DFT results

1. Al3Ir2La2 in C2/m: optB88-vdW electronic density of states near the Fermi level (within about 0.4 eV) 0.633 states/eV per atom